Simulation summary

With r2SCAN+rVV10, we obtain for a gain peak (mostly the Si-H stretch of SiH bonded to three Si) in the infrared difference spectrum (after less before, reacting groups only, field normal to the surface, 20 cm-1 line width) of the step SiHCl3(g) → SiCl3* + H* (at the two atoms of one dimer (bare Si and bare Si)) on bare Si(001) slab with the (2×1) reconstruction (slab model with a cell area of 2.4 nm²) (remark: not checked against measurements; this method's intensities are noisy on Si and Ge, and weak ones by twofold or more; the product may have lower forms) an IR intensity increase ΔI per cell, as one line of the same peak height of 8.0 km/mol.

Calculations on a gain peak (mostly the C-H stretch of CH2 bonded to C and N) in the infrared difference spectrum (after less before, reacting groups only, field normal to the surface, 20 cm-1 line width) of the step N-H* + Hf(NEtMe)4 → N-Hf(NEtMe)3* + HNEtMe on α-cristobalite SiO2(101) with 4.9 NH2 per nm² (1.6 nm² cell) with r2SCAN+rVV10 (remark: not checked against measurements; one of several forms of this termination; the product may have lower forms) yield an IR intensity increase ΔI per cell, as one line of the same peak height of 27 km/mol.

With r2SCAN+rVV10, we obtain for a gain peak (mostly the symmetric C-H stretch of CH3 bonded to C) in the infrared difference spectrum (after less before, reacting groups only, field normal to the surface, 20 cm-1 line width) of the step N-H* + Hf(NEtMe)4 → N-Hf(NEtMe)3* + HNEtMe on β-Si3N4(0001) with NH2 and NH coverages of 6.0 and 6.0 nm⁻² (slab model with a cell area of 1.5 nm²) (remark: not checked against measurements; the product may have lower forms) an IR intensity increase ΔI per cell, as one line of the same peak height of 25 km/mol.